Calculated properties

Compound & Space group & System & Functional & Remark & Result & experiment \\
\hline
hexagonal Al$_{4}$SiC$_{4}$ & P6$_{3}$mc & -1% biaxial strain in the (0001) plane & PBEsol & - & m$_{h}$* (harmonic average over directions) 1.022 m_0; strain energy E$_{s}$ 3.831 meV/atom; direction-averaged in-plane stress σ$_{ip}$ (positive for tension) -4.921 GPa & - \\
In4Sn4BiSb3 & P3m1 & - & HSE06 & - & calculated band-gap energy 0.00 eV & - \\
monoclinic AlSbSe & P2$_{1}$/m & on the lattice of AlBiSe & HSE06+D3 & - & calculated band-gap energy 1.93 eV & - \\
cubic Ba$_{2}$BiAsO$_{6}$ & Fm$\bar{3}$m & - & MACE-MPA-0 (machine-learned potential) & without LO-TO splitting & highest Γ-point phonon frequency 651 cm-1 & - \\
Co4NiVS8 & R3m & +2% biaxial strain in the (0001) plane & HSE06 & doubtful & max. atomic spin moment m$_{s}$ 2.459 Bohr magnetons & - \\
trigonal InGa$_{7}$Te$_{2}$Se$_{6}$ & P3m1 & +0.8% biaxial strain in the (0001) plane & r2SCAN+D3(BJ) & - & calculated band-gap energy 0.38 eV & - \\
tetragonal Ti$_{2}$Co$_{3}$Al intermetallic & P4/mmm & -1.5% biaxial strain in the (001) plane & optB88-vdW+SOC & - & net magnetic moment μ 0.27 μB/atom & - \\
rhombohedral Mg$_{7}$S$_{2}$Se$_{2}$Te$_{3}$ & R3m & -1.5% biaxial strain in the (11-20) plane & HSE06 & - & strain component in the direction normal to (11$\bar{2}$0) 1.397 % & - \\
triclinic Si$_{6}$CSn$_{4}$Ge & P1 & -0.5% biaxial strain in the (010) plane & LDA & - & calculated band-gap energy 0.00 eV & - \\
hexagonal NpAlGa intermetallic & P6/mmm & +3.6% biaxial strain in the (0001) plane & optB86b-vdW & - & net magnetic moment μ 1.21 μB/atom & - \\
orthorhombic Sn$_{3}$Si$_{6}$C & Imm2 & - & PBEsol & - & ΔH$_{f}$ 0.35 eV/atom & - \\
Sc3Co2Al4 & P-6 & spins ferromagnetic & LDA & - & density of electronic states g(E) within roughly 0.2 eV on either side of the Fermi level 0.729 states/eV per atom; near-E$_{F}$ spin polarization -7.62 %; max. atomic spin moment m$_{s}$ 0.321 Bohr magnetons & - \\
triclinic FeRh$_{2}$S$_{4}$ (iron rhodium sulfide) & P$\bar{1}$ & +2% uniaxial strain along [001] & PBEsol & - & unit cell dimension a 3.408 angstrom; b lattice parameter 5.986 angstrom; unit-cell edge length c 6.118 angstrom; mass density 6.256 g cm⁻³; mean nearest-neighbour (NN) spacing 2.296 angstrom; d$_{min}$(S–first shell) 2.296 angstrom & - \\
tetragonal CuAlTe$_{2}$ (copper aluminum telluride) & I$\bar{4}$2d & +3% biaxial strain in the (001) plane & r2SCAN & - & m$_{h}$* (harmonic average over directions) 0.310 m_0; strain energy E$_{s}$ 10.31 meV/atom; direction-averaged in-plane stress σ$_{ip}$ (positive for tension) 2.110 GPa & - \\
tetragonal Mn$_{2}$NiPd intermetallic & P4/nmm & - & PBEsol & not the ground state & Hill Young's modulus E$_{H}$ 198.6 GPa; elastic tensor component C$_{11}$ 291.3 GPa; elastic tensor component C$_{12}$ 81.56 GPa; elastic tensor component C$_{13}$ 156.3 GPa; elastic tensor component C$_{33}$ 235.4 GPa; elastic tensor component C$_{44}$ 102.8 GPa & - \\
Mn2AlB2 MAB phase & Cmmm & -2% uniaxial strain along [001] & HSE06 & - & net magnetic moment μ 0.20 μB/atom & - \\
monoclinic Rb$_{2}$Cu$_{2}$HfTe$_{4}$ (rubidium copper hafnium telluride) & C2/m & - & MS-B86bl & - & density of electronic states g(E) within roughly 0.2 eV on either side of the Fermi level 0.110 states/eV per atom & - \\
orthorhombic HfSi$_{2}$O$_{6}$ & C222 & - & PBE0@PBE & - & calculated band-gap energy 7.48 eV & - \\
rhombohedral CoPdGeSi$_{3}$ & R3m & on the lattice of CoNiGeSi3 & PBEsol & - & elastic tensor component C$_{33}$ 316.6 GPa; elastic tensor component C$_{44}$ 44.27 GPa; Poisson's ratio (Voigt–Reuss–Hill average) 0.405; speed of sound (longitudinal, polycrystalline) 6.675 km s⁻¹; aggregate shear-wave velocity V$_{S}$ 2.664 km s⁻¹; elastic-constant Debye temperature T$_{D}$ 380.2 K & - \\
ideal β-cristobalite SiO$_{2}$ & - & - & HSE06@PBE & - & calculated band-gap energy 7.17 eV & SiO2 (amorphous, fused silica): band gap = 9.0 eV (298 K) \\
Co2Pt7 & P-31m & - & r2SCAN & - & net magnetic moment μ 0.78 μB/atom & - \\
rhombohedral KInBa$_{2}$Br$_{6}$ (potassium indium barium bromide) & R3 & - & SCAN0 & - & calculated lowest direct bandgap 5.421 eV & - \\
BaMgGa4 & P6/mmm & - & r2SCAN & - & density of electronic states g(E) within roughly 0.2 eV on either side of the Fermi level 0.459 states/eV per atom & - \\
D03 Mn3Ga & Fm-3m & - & PBEsol & not the ground state & ΔH$_{f}$ -0.01 eV/atom & - \\